First-principles data

Formula	System	Theory	Remark	Base-10 logarithm of the per-site reverse rate constant in s⁻¹ at 300 °C and unit coverages	log₁₀ of the reaction probability per gas-surface collision at 300 °C, without blocking by the layer
surface step SiH3Cl* → SiH2Cl* + H* on the Ni termination of δ-Ni2Si(100) (cell axes b < a < c) covered beforehand with 5.7 CO per nm²	A = 1.05 nm²	harmonic transition-state theory on optB88-vdW//rev-vdW-DF2	the same calculation in rev-vdW-DF2 missed its lab check on clean surfaces' barriers; the layer rearranges into a higher form than its reference, and a lower one may exist	12.8	0.0